Q: What does r2SCAN+SOC give for monoclinic Ba2PdP3 (P21/c) (r2SCAN-relaxed structure, a < b < c) (remark: without dispersion, so weakly bound layers or chains may lie too far apart)?
A: The resistivity-mean free path product ρλ in the constant-λ approximation (from the orientationally averaged conductivity) is 50.0 ×10⁻¹⁶ Ω m².

Q: What does r²SCAN give for CrB-type VB (remark: not checked against measurements)?
A: The ρ₀λ product along a (constant mean free path approximation) is 18.0 ×10⁻¹⁶ Ω m², the ρλ along the b axis at constant λ is 11.9 ×10⁻¹⁶ Ω m², the product of bulk resistivity and electron mean free path for current along c, with constant mean free path is 11.8 ×10⁻¹⁶ Ω m² and the direction-averaged ρ₀λ product (constant mean free path approximation) is 13.4 ×10⁻¹⁶ Ω m².

Q: What does GGA-PBEsol give for LuNiGe3 (Cmmm) (r2SCAN structure, axes c < a < b)?
A: The ρ₀λ product along a (constant mean free path approximation) is 14.9 ×10⁻¹⁶ Ω m², the ρλ along the b axis at constant λ is 49.0 ×10⁻¹⁶ Ω m², the product of bulk resistivity and electron mean free path for current along c, with constant mean free path is 15.5 ×10⁻¹⁶ Ω m² and the resistivity-mean free path product ρλ in the constant-λ approximation (from the orientationally averaged conductivity) is 19.7 ×10⁻¹⁶ Ω m².

Q: What does HSE give for Hf3Cu4Si2 (P-62m) (r2SCAN structure)?
A: The ρ₀λ product along a (constant mean free path approximation) is 27.8 ×10⁻¹⁶ Ω m², the product of bulk resistivity and electron mean free path for current along c, with constant mean free path is 26.7 ×10⁻¹⁶ Ω m² and the resistivity-mean free path product ρλ in the constant-λ approximation (from the orientationally averaged conductivity) is 27.5 ×10⁻¹⁶ Ω m².

Q: What does HSE give for AuGa2 (Fm-3m) (remark: not checked against measurements)?
A: The product of bulk resistivity and electron mean free path, ρ₀λ, for constant mean free path is 10.5 ×10⁻¹⁶ Ω m².

Task: estimate the LAK result for BaPtAs2 (Cmcm) (r2SCAN structure, axes c < a < b).
Answer: ρ₀λ product along a (constant mean free path approximation) 19.3 ×10⁻¹⁶ Ω m², ρλ along the b axis at constant λ 56.5 ×10⁻¹⁶ Ω m², product of bulk resistivity and electron mean free path for current along c, with constant mean free path 16.3 ×10⁻¹⁶ Ω m² and resistivity-mean free path product ρλ in the constant-λ approximation (from the orientationally averaged conductivity) 22.9 ×10⁻¹⁶ Ω m²

Task: estimate the r²SCAN result for cubic BaPtSi (P213) (structure optimized with r2SCAN).
Answer: product of bulk resistivity and electron mean free path, ρ₀λ, for constant mean free path 42.8 ×10⁻¹⁶ Ω m²

Task: estimate the r2SCAN+SOC result for hexagonal Al5W (P6322) (remark: not checked against measurements).
Answer: ρ₀λ product along a (constant mean free path approximation) 22.6 ×10⁻¹⁶ Ω m², product of bulk resistivity and electron mean free path for current along c, with constant mean free path 30.6 ×10⁻¹⁶ Ω m² and direction-averaged ρ₀λ product (constant mean free path approximation) 24.7 ×10⁻¹⁶ Ω m²

Q: What does r²SCAN give for hexagonal HfRhSn (P-62c) (structure optimized with r2SCAN)?
A: The ρ₀λ product along a (constant mean free path approximation) is 86.1 ×10⁻¹⁶ Ω m², the product of bulk resistivity and electron mean free path for current along c, with constant mean free path is 16.9 ×10⁻¹⁶ Ω m² and the resistivity-mean free path product ρλ in the constant-λ approximation (from the orientationally averaged conductivity) is 36.4 ×10⁻¹⁶ Ω m².

Q: What does HSE give for orthorhombic TaRhSi (Pnma) (r2SCAN-relaxed structure, b < a < c)?
A: The ρ₀λ product along a (constant mean free path approximation) is 71.1 ×10⁻¹⁶ Ω m², the ρλ along the b axis at constant λ is 44.6 ×10⁻¹⁶ Ω m², the product of bulk resistivity and electron mean free path for current along c, with constant mean free path is 64.4 ×10⁻¹⁶ Ω m² and the resistivity-mean free path product ρλ in the constant-λ approximation (from the orientationally averaged conductivity) is 57.7 ×10⁻¹⁶ Ω m².

Q: What does r2SCAN+SOC give for trigonal PtTe2 (P-3m1) (structure optimized with r2SCAN) (remark: without dispersion, so weakly bound layers or chains may lie too far apart)?
A: The ρ₀λ product along a (constant mean free path approximation) is 24.8 ×10⁻¹⁶ Ω m², the product of bulk resistivity and electron mean free path for current along c, with constant mean free path is 22.4 ×10⁻¹⁶ Ω m² and the resistivity-mean free path product ρλ in the constant-λ approximation (from the orientationally averaged conductivity) is 24.0 ×10⁻¹⁶ Ω m².

Task: estimate the GGA-PBEsol result for β-MgPd3 (Pm-3m) (structure optimized with r2SCAN).
Answer: product of bulk resistivity and electron mean free path, ρ₀λ, for constant mean free path 7.73 ×10⁻¹⁶ Ω m²

Task: estimate the r2SCAN+SOC result for sylvanite AgAuTe4 (r2SCAN-relaxed structure, b < a < c) (remark: without dispersion, so weakly bound layers or chains may lie too far apart; its Fermi surface is small, so slight doping could change this greatly; it has a gap, or nearly one, in some functional, so may be no metal).
Answer: resistivity-mean free path product ρλ in the constant-λ approximation (from the orientationally averaged conductivity) 1090 ×10⁻¹⁶ Ω m²

Task: estimate the LAK result for hcp Pb (P63/mmc) (r2SCAN structure).
Answer: ρ₀λ product along a (constant mean free path approximation) 9.10 ×10⁻¹⁶ Ω m², product of bulk resistivity and electron mean free path for current along c, with constant mean free path 7.92 ×10⁻¹⁶ Ω m² and resistivity-mean free path product ρλ in the constant-λ approximation (from the orientationally averaged conductivity) 8.67 ×10⁻¹⁶ Ω m²

Q: What does r²SCAN give for hexagonal KAg2 (P63/mmc) (structure optimized with r2SCAN)?
A: The ρ₀λ product along a (constant mean free path approximation) is 19.5 ×10⁻¹⁶ Ω m², the product of bulk resistivity and electron mean free path for current along c, with constant mean free path is 22.0 ×10⁻¹⁶ Ω m² and the resistivity-mean free path product ρλ in the constant-λ approximation (from the orientationally averaged conductivity) is 20.3 ×10⁻¹⁶ Ω m².

Task: estimate the LAK result for Ti6Si2B (P-62m) (r2SCAN structure).
Answer: ρ₀λ product along a (constant mean free path approximation) 44.7 ×10⁻¹⁶ Ω m², product of bulk resistivity and electron mean free path for current along c, with constant mean free path 7.88 ×10⁻¹⁶ Ω m² and resistivity-mean free path product ρλ in the constant-λ approximation (from the orientationally averaged conductivity) 17.5 ×10⁻¹⁶ Ω m²

Task: estimate the LAK result for orthorhombic NiGe2 (Cmce) (structure relaxed with r2SCAN, axes chosen so that a > b > c).
Answer: ρ₀λ product along a (constant mean free path approximation) 19.7 ×10⁻¹⁶ Ω m², ρλ along the b axis at constant λ 10.9 ×10⁻¹⁶ Ω m², product of bulk resistivity and electron mean free path for current along c, with constant mean free path 10.9 ×10⁻¹⁶ Ω m² and resistivity-mean free path product ρλ in the constant-λ approximation (from the orientationally averaged conductivity) 12.8 ×10⁻¹⁶ Ω m²

Q: What does HSE give for orthorhombic Na2Tl (C2221) (r²SCAN geometry, a < c < b setting) (remark: its Fermi surface is small, so slight doping could change this greatly)?
A: The ρ₀λ product along a (constant mean free path approximation) is 154 ×10⁻¹⁶ Ω m², the ρλ along the b axis at constant λ is 207 ×10⁻¹⁶ Ω m², the product of bulk resistivity and electron mean free path for current along c, with constant mean free path is 167 ×10⁻¹⁶ Ω m² and the resistivity-mean free path product ρλ in the constant-λ approximation (from the orientationally averaged conductivity) is 173 ×10⁻¹⁶ Ω m².

Q: What does HSE give for rhombohedral Bi3Se4 (R-3m) (structure optimized with r2SCAN) (remark: without dispersion, so weakly bound layers or chains may lie too far apart)?
A: The ρ₀λ product along a (constant mean free path approximation) is 25.1 ×10⁻¹⁶ Ω m², the product of bulk resistivity and electron mean free path for current along c, with constant mean free path is 130 ×10⁻¹⁶ Ω m² and the resistivity-mean free path product ρλ in the constant-λ approximation (from the orientationally averaged conductivity) is 34.4 ×10⁻¹⁶ Ω m².

Q: What does HSE give for InNbS2 (P-6m2) (r2SCAN structure)?
A: The ρ₀λ product along a (constant mean free path approximation) is 20.8 ×10⁻¹⁶ Ω m², the product of bulk resistivity and electron mean free path for current along c, with constant mean free path is 43.7 ×10⁻¹⁶ Ω m² and the resistivity-mean free path product ρλ in the constant-λ approximation (from the orientationally averaged conductivity) is 25.2 ×10⁻¹⁶ Ω m².

Q: What does GGA-PBEsol give for tetragonal Mg2Ga5 (I4/mmm) (structure optimized with r2SCAN)?
A: The ρ₀λ product along a (constant mean free path approximation) is 15.2 ×10⁻¹⁶ Ω m², the product of bulk resistivity and electron mean free path for current along c, with constant mean free path is 26.9 ×10⁻¹⁶ Ω m² and the resistivity-mean free path product ρλ in the constant-λ approximation (from the orientationally averaged conductivity) is 17.7 ×10⁻¹⁶ Ω m².

Task: estimate the r²SCAN result for Zr2Si (I4/mcm) (remark: not checked against measurements).
Answer: ρ₀λ product along a (constant mean free path approximation) 28.6 ×10⁻¹⁶ Ω m², product of bulk resistivity and electron mean free path for current along c, with constant mean free path 11.7 ×10⁻¹⁶ Ω m² and direction-averaged ρ₀λ product (constant mean free path approximation) 19.3 ×10⁻¹⁶ Ω m²

Task: estimate the r2SCAN+SOC result for tetragonal Nb5GaSn2 (I4/mcm) (structure optimized with r2SCAN).
Answer: ρ₀λ product along a (constant mean free path approximation) 30.0 ×10⁻¹⁶ Ω m², product of bulk resistivity and electron mean free path for current along c, with constant mean free path 16.4 ×10⁻¹⁶ Ω m² and resistivity-mean free path product ρλ in the constant-λ approximation (from the orientationally averaged conductivity) 23.5 ×10⁻¹⁶ Ω m²

Q: What does LAK give for tetragonal LaOs4B4 (P42/n) (structure optimized with r2SCAN)?
A: The ρ₀λ product along a (constant mean free path approximation) is 23.2 ×10⁻¹⁶ Ω m², the product of bulk resistivity and electron mean free path for current along c, with constant mean free path is 16.5 ×10⁻¹⁶ Ω m² and the resistivity-mean free path product ρλ in the constant-λ approximation (from the orientationally averaged conductivity) is 20.4 ×10⁻¹⁶ Ω m².

Task: estimate the GGA-PBEsol result for orthorhombic CaAg (Cmcm) (remark: not checked against measurements).
Answer: ρ₀λ product along a (constant mean free path approximation) 17.4 ×10⁻¹⁶ Ω m², ρλ along the b axis at constant λ 16.2 ×10⁻¹⁶ Ω m², product of bulk resistivity and electron mean free path for current along c, with constant mean free path 9.74 ×10⁻¹⁶ Ω m² and direction-averaged ρ₀λ product (constant mean free path approximation) 13.5 ×10⁻¹⁶ Ω m²

Q: What does r²SCAN give for cubic RhP3 (Im-3) (structure optimized with r2SCAN) (remark: its Fermi surface is small, so slight doping could change this greatly)?
A: The product of bulk resistivity and electron mean free path, ρ₀λ, for constant mean free path is 264 ×10⁻¹⁶ Ω m².

Task: estimate the GGA-PBEsol result for tetragonal HfNi4As2 (P42/mnm) (structure optimized with r2SCAN).
Answer: ρ₀λ product along a (constant mean free path approximation) 14.2 ×10⁻¹⁶ Ω m², product of bulk resistivity and electron mean free path for current along c, with constant mean free path 9.35 ×10⁻¹⁶ Ω m² and resistivity-mean free path product ρλ in the constant-λ approximation (from the orientationally averaged conductivity) 12.1 ×10⁻¹⁶ Ω m²

Task: estimate the GGA-PBEsol result for hexagonal NbAu2 (P6/mmm) (structure optimized with r2SCAN) (remark: the lattice has imaginary phonons at 295 K in one or more functionals).
Answer: ρ₀λ product along a (constant mean free path approximation) 29.6 ×10⁻¹⁶ Ω m², product of bulk resistivity and electron mean free path for current along c, with constant mean free path 9.17 ×10⁻¹⁶ Ω m² and resistivity-mean free path product ρλ in the constant-λ approximation (from the orientationally averaged conductivity) 17.0 ×10⁻¹⁶ Ω m²

Task: estimate the r²SCAN result for monoclinic Lu2Mo2C3 (C2/m) (structure optimized with r2SCAN, axes chosen so that a > c > b).
Answer: resistivity-mean free path product ρλ in the constant-λ approximation (from the orientationally averaged conductivity) 25.9 ×10⁻¹⁶ Ω m²

Task: estimate the LAK result for orthorhombic PtSi (Pnma) (r2SCAN structure, axes b < a < c) (remark: the lattice has imaginary phonons at 295 K in one or more functionals).
Answer: ρ₀λ product along a (constant mean free path approximation) 15.1 ×10⁻¹⁶ Ω m², ρλ along the b axis at constant λ 17.4 ×10⁻¹⁶ Ω m², product of bulk resistivity and electron mean free path for current along c, with constant mean free path 18.7 ×10⁻¹⁶ Ω m² and resistivity-mean free path product ρλ in the constant-λ approximation (from the orientationally averaged conductivity) 16.9 ×10⁻¹⁶ Ω m²

Task: estimate the LAK result for Heusler Cu2HfAl (Fm-3m) (remark: not checked against measurements).
Answer: product of bulk resistivity and electron mean free path, ρ₀λ, for constant mean free path 11.9 ×10⁻¹⁶ Ω m²

Task: estimate the r2SCAN+SOC result for CaRh2B2 (Fddd) (r2SCAN structure, axes a < b < c).
Answer: ρ₀λ product along a (constant mean free path approximation) 35.3 ×10⁻¹⁶ Ω m², ρλ along the b axis at constant λ 33.0 ×10⁻¹⁶ Ω m², product of bulk resistivity and electron mean free path for current along c, with constant mean free path 65.8 ×10⁻¹⁶ Ω m² and resistivity-mean free path product ρλ in the constant-λ approximation (from the orientationally averaged conductivity) 40.6 ×10⁻¹⁶ Ω m²